Simulation summary

barium palladium antimonide (BaPdSb) (space group P6_3/mmc, No. 194) was studied in r²SCAN+rVV10, where its absorption cross section per unit volume of a small sphere in water from 400 to 700 nm equals 31 μm²/μm³ and its absorption cross section per unit volume of a small sphere in water from 700 to 1350 nm equals 7.3 μm²/μm³.
Within r2SCAN, lanthanum palladium boride (La2Pd6B) (space group R-3m, No. 166) is found to have an absorption cross section per unit volume of a small sphere in water from 400 to 700 nm of 14 μm²/μm³ and an absorption cross section per unit volume of a small sphere in water from 700 to 1350 nm of 5.4 μm²/μm³.
CCaMn2Si2 (space group P4/mmm, No. 123) was studied in r2SCAN, where its absorption cross section per unit volume of a small sphere in water from 400 to 700 nm equals 16 μm²/μm³ and its absorption cross section per unit volume of a small sphere in water from 700 to 1350 nm equals 4.7 μm²/μm³.
titanium niobium nitride (Ti5NbN6) (space group C2/m, No. 12) was studied in r2SCAN, where its absorption cross section per unit volume of a small sphere in water from 400 to 700 nm equals 48 μm²/μm³ and its absorption cross section per unit volume of a small sphere in water from 700 to 1350 nm equals 1.4 μm²/μm³.
Within r2SCAN, Ag6Au2Ga intermetallic (space group C2/m, No. 12) is found to have an absorption cross section per unit volume of a small sphere in water from 400 to 700 nm of 27 μm²/μm³ and an absorption cross section per unit volume of a small sphere in water from 700 to 1350 nm of 2.2 μm²/μm³.
Within r2SCAN, ZrPtSb (space group Pnma) is found to have an absorption cross section per unit volume of a small sphere in water from 400 to 700 nm of 13 μm²/μm³ and an absorption cross section per unit volume of a small sphere in water from 700 to 1350 nm of 4.9 μm²/μm³.
calcium ruthenium boride (CaRu4B4) (space group P4_2/nmc, No. 137) was studied in r2SCAN, where its absorption cross section per unit volume of a small sphere in water from 400 to 700 nm equals 13 μm²/μm³ and its absorption cross section per unit volume of a small sphere in water from 700 to 1350 nm equals 4.3 μm²/μm³.
Ti5Nb2Mo4 intermetallic (space group P-1, No. 2) was studied in r2SCAN, where its absorption cross section per unit volume of a small sphere in water from 400 to 700 nm equals 13 μm²/μm³ and its absorption cross section per unit volume of a small sphere in water from 700 to 1350 nm equals 3.7 μm²/μm³.
Within r2SCAN, Sc2Cu intermetallic (space group Cmcm, No. 63) is found to have an absorption cross section per unit volume of a small sphere in water from 400 to 700 nm of 24 μm²/μm³ and an absorption cross section per unit volume of a small sphere in water from 700 to 1350 nm of 7.2 μm²/μm³.
Within r2SCAN, Fe2AlGe (space group P4/mmm) is found to have an absorption cross section per unit volume of a small sphere in water from 400 to 700 nm of 15 μm²/μm³ and an absorption cross section per unit volume of a small sphere in water from 700 to 1350 nm of 6.2 μm²/μm³.
SrNiSn3 (space group Pmn21) was studied in r2SCAN, where its absorption cross section per unit volume of a small sphere in water from 400 to 700 nm equals 14 μm²/μm³ and its absorption cross section per unit volume of a small sphere in water from 700 to 1350 nm equals 4.0 μm²/μm³.
Ti2RhCu intermetallic (space group P4/mmm, No. 123) was studied in r2SCAN, where its absorption cross section per unit volume of a small sphere in water from 400 to 700 nm equals 15 μm²/μm³ and its absorption cross section per unit volume of a small sphere in water from 700 to 1350 nm equals 4.4 μm²/μm³.
BaAu3Al4 intermetallic (space group P4/mmm, No. 123) was studied in r2SCAN, where its absorption cross section per unit volume of a small sphere in water from 400 to 700 nm equals 22 μm²/μm³ and its absorption cross section per unit volume of a small sphere in water from 700 to 1350 nm equals 3.9 μm²/μm³.
niobium boride (Nb2B3) (space group Cmcm, No. 63) was studied in r2SCAN, where its absorption cross section per unit volume of a small sphere in water from 400 to 700 nm equals 16 μm²/μm³ and its absorption cross section per unit volume of a small sphere in water from 700 to 1350 nm equals 4.7 μm²/μm³.
Ta2VRu (space group Fm-3m) was studied in r2SCAN, where its absorption cross section per unit volume of a small sphere in water from 400 to 700 nm equals 9.6 μm²/μm³ and its absorption cross section per unit volume of a small sphere in water from 700 to 1350 nm equals 3.6 μm²/μm³.
Within r2SCAN, ZrCuAl intermetallic (space group Imm2, No. 44) is found to have an absorption cross section per unit volume of a small sphere in water from 400 to 700 nm of 17 μm²/μm³ and an absorption cross section per unit volume of a small sphere in water from 700 to 1350 nm of 6.5 μm²/μm³.
scandium zirconium rhodium telluride (Sc3Zr3RhTe2) (space group P-62m, No. 189) was studied in r2SCAN, where its absorption cross section per unit volume of a small sphere in water from 400 to 700 nm equals 17 μm²/μm³ and its absorption cross section per unit volume of a small sphere in water from 700 to 1350 nm equals 5.4 μm²/μm³.
La2O2Sb (space group I4/mmm, No. 139) was studied in r2SCAN, where its absorption cross section per unit volume of a small sphere in water from 400 to 700 nm equals 4.4 μm²/μm³ and its absorption cross section per unit volume of a small sphere in water from 700 to 1350 nm equals 29 μm²/μm³.
ScPd3Ga intermetallic (space group Cmcm, No. 63) was studied in r2SCAN, where its absorption cross section per unit volume of a small sphere in water from 400 to 700 nm equals 20 μm²/μm³ and its absorption cross section per unit volume of a small sphere in water from 700 to 1350 nm equals 6.6 μm²/μm³.
Within r2SCAN, SrCaPd10 (space group Pmmm) is found to have an absorption cross section per unit volume of a small sphere in water from 400 to 700 nm of 20 μm²/μm³ and an absorption cross section per unit volume of a small sphere in water from 700 to 1350 nm of 4.1 μm²/μm³.
Within r2SCAN, Mg4Cu2Zn3 intermetallic (space group C2/m, No. 12) is found to have an absorption cross section per unit volume of a small sphere in water from 400 to 700 nm of 10 μm²/μm³ and an absorption cross section per unit volume of a small sphere in water from 700 to 1350 nm of 3.3 μm²/μm³.
Within r2SCAN, Ag2Au5Zn intermetallic (space group I4/mmm, No. 139) is found to have an absorption cross section per unit volume of a small sphere in water from 400 to 700 nm of 31 μm²/μm³ and an absorption cross section per unit volume of a small sphere in water from 700 to 1350 nm of 1.3 μm²/μm³.
Within r2SCAN, Ag3Au7Sn2 intermetallic (space group P2/m, No. 10) is found to have an absorption cross section per unit volume of a small sphere in water from 400 to 700 nm of 24 μm²/μm³ and an absorption cross section per unit volume of a small sphere in water from 700 to 1350 nm of 1.9 μm²/μm³.
PrPdSb (space group P63/mmc) was studied in r2SCAN, where its absorption cross section per unit volume of a small sphere in water from 400 to 700 nm equals 15 μm²/μm³ and its absorption cross section per unit volume of a small sphere in water from 700 to 1350 nm equals 3.3 μm²/μm³.